Formula; Symmetry; Functional; Density [g/cm³]; Energy above competing phases [meV/atom]; Cohesive energy [eV/atom]; States at Fermi level [per eV per atom]
K1 Pt1 Sr2 Y1 Zn3; #8; r²SCAN+rVV10; 4.42; 29; 2.99; 0.66